First-principles data

With hybrid DFT (HSE06), we obtain for tetragonal CdSn4Te5 (I4, tetragonal) a calculated band gap E_g of 0.00 eV. Calculations on orthorhombic Bi2SnO5 (Cmc21, orthorhombic) with DFT (r2SCAN) yield a calculated band gap E_g of 2.17 eV. With hybrid DFT (HSE06), we obtain for beta-UCdO4 a calculated band gap E_g of 3.93 eV. Calculations on the (100) surface of TaPd2Cu (I4/mmm) (5.8 Å film) with hybrid DFT (HSE06) yield a calculated band gap E_g of 0.00 eV. Calculations on the (0 0 1) facet of orthorhombic NaIn2I3 (Immm, orthorhombic) (thickness t = 14.3 Å) with TM yield a calculated band gap E_g of 1.89 eV. Calculations on the (10-10) facet of trigonal Ti3TaSn2 (P-3m1, trigonal) (thickness t = 12.1 Å) with hybrid DFT (HSE06) yield a calculated band gap E_g of 0.00 eV. With HISS, we obtain for In8GaSi (P1) a calculated band gap E_g of 0.00 eV. Calculations on the (11-20) surface of Ti4C3Bi (R-3m) (4.7 Å film) with hybrid DFT (HSE06) yield a calculated band gap E_g of 0.00 eV.